Computed values

Ba4PtAu [C2/m] by LDA => N(E) within ~0.2 eV of E_F 0.606 states/eV per atom
Ir3RhAl4 [P2/m] by r2SCAN => volume 13.8 A^3/atom